Calculated properties

Formula & Space group & Functional & Theoretical E$_{g}$ [eV] \\
\hline
W$_{16}$AgAu & C2/m & HSE06 & 0.00 \\
C$_{3}$H$_{20}$N$_{4}$Se$_{10}$ & Fmm2 & B1WC & 2.10 \\